[DFT-PBE] orthorhombic Ga5SbAs6 [Pmm2, No. 25], on the lattice of Ga5AlAs6: density of states within about 0.4 eV of the Fermi level = 0.221 states/eV per atom
[DFT-PBE] rhombohedral Li8WO6 [R-3, No. 148] (remark: doubtful): density of states within about 0.4 eV of the Fermi level = 0.451 states/eV per atom
[DFT-PBE] triclinic Ta4O5S5 [P-1, No. 2]: density of states within about 0.4 eV of the Fermi level = 0.177 states/eV per atom
[DFT-PBE] CoO [Cmc21] (remark: doubtful): density of states within about 0.4 eV of the Fermi level = 0.585 states/eV per atom
[optB88-vdW] Nb2Ti6Si7Ge [Pmmm]: density of states within about 0.4 eV of the Fermi level = 0.615 states/eV per atom
[DFT (r2SCAN)] monoclinic TiNb5C3N3 [Cm, No. 8]: density of states within about 0.4 eV of the Fermi level = 0.374 states/eV per atom
[DFT-PBE] FeSb3 [Im-3], -1.6% uniaxial strain along [111]: density of states within about 0.4 eV of the Fermi level = 0.734 states/eV per atom, spin polarisation near the Fermi level = -67.88 %, largest spin moment on one atom = 1.005 μB, energy relative to the unstrained cell = 1.784 meV/atom, uniaxial stress, positive in tension = -1.450 GPa
[DFT-PBE] FeAl2O4 spinel, +2% uniaxial strain along [110] (remark: doubtful: the average over energy may be far from the value at the Fermi level itself, and can even change the other way): density of states within about 0.4 eV of the Fermi level = 0.394 states/eV per atom
[DFT (r2SCAN)] monoclinic HfTiRu2O8 [P2/m, No. 10], +1.2% uniaxial strain along [100] (remark: doubtful: the average over energy may be far from the value at the Fermi level itself, and can even change the other way): density of states within about 0.4 eV of the Fermi level = 0.627 states/eV per atom
[PBE+D3(BJ)] NbMo3S7Se [P3m1], +0.5% biaxial strain in the (0001) plane (remark: doubtful): density of states within about 0.4 eV of the Fermi level = 0.190 states/eV per atom
[optB88-vdW] trigonal In8WSSe6 [P3m1, No. 156], at 1 GPa: density of states within about 0.4 eV of the Fermi level = 0.270 states/eV per atom
[vdW-DF-cx] InCuO [P2/c], +1.5% uniaxial strain along [100]: density of states within about 0.4 eV of the Fermi level = 0.239 states/eV per atom
[DFT-PBEsol] orthorhombic Pt3PdSi2 [Amm2, No. 38], +2% biaxial strain in the (010) plane: density of states within about 0.4 eV of the Fermi level = 0.190 states/eV per atom, energy relative to the unstrained cell = 5.487 meV/atom, mean in-plane stress, positive in tension = 2.725 GPa
[DFT (r2SCAN)] hexagonal Laves phase ZrOs2, +2.4% biaxial strain in the (0001) plane, other dimensions held: density of states within about 0.4 eV of the Fermi level = 0.923 states/eV per atom, energy relative to the unstrained cell = 37.04 meV/atom, mean in-plane stress, positive in tension = 13.77 GPa
[DFT (LDA)] monoclinic PdNi5Al6 [C2/m, No. 12], +0.75% biaxial strain in the (010) plane: density of states within about 0.4 eV of the Fermi level = 0.406 states/eV per atom
[DFT-PBE] monoclinic Zr4RuPt3Si4 [Pm, No. 6], +1% uniaxial strain along [010]: density of states within about 0.4 eV of the Fermi level = 0.521 states/eV per atom, energy relative to the unstrained cell = 1.012 meV/atom, uniaxial stress, positive in tension = 1.890 GPa
[optB86b-vdW] trigonal Hf2Pt2SSe7 [P3m1, No. 156]: density of states within about 0.4 eV of the Fermi level = 0.159 states/eV per atom
[DFT-PBE] orthorhombic HfV3O8 [Immm, No. 71]: density of states within about 0.4 eV of the Fermi level = 0.484 states/eV per atom, spin polarisation near the Fermi level = 95.18 %
[DFT (LDA)] monoclinic ordered W0.75Mo0.25Si2 [C2/m, No. 12], +3% biaxial strain in the (001) plane: density of states within about 0.4 eV of the Fermi level = 0.141 states/eV per atom
[DFT-PBEsol] tetragonal CsErSe4 [P4/nbm, No. 125], -0.8% uniaxial strain along [001] (remark: not the ground state): density of states within about 0.4 eV of the Fermi level = 0.899 states/eV per atom, spin polarisation near the Fermi level = -78.79 %, largest spin moment on one atom = 2.644 μB, energy relative to the unstrained cell = 0.248 meV/atom, uniaxial stress, positive in tension = -0.450 GPa
[DFT-PBEsol] orthorhombic WMo2N3 [Cmc21, No. 36], at 10 GPa: density of states within about 0.4 eV of the Fermi level = 0.438 states/eV per atom
[PBE+D3(BJ)] Zr2TiSnTe8 [P2/m], +2% uniaxial strain along [100]: density of states within about 0.4 eV of the Fermi level = 0.428 states/eV per atom, energy relative to the unstrained cell = 1.093 meV/atom, uniaxial stress, positive in tension = 0.818 GPa
[DFT-PBEsol] VWS4 [P-3m1]: density of states within about 0.4 eV of the Fermi level = 0.366 states/eV per atom, spin polarisation near the Fermi level = -6.65 %, largest spin moment on one atom = 0.292 μB
[PBE+D3(BJ)] monoclinic Re2V2S7Se [Pm, No. 6]: density of states within about 0.4 eV of the Fermi level = 0.541 states/eV per atom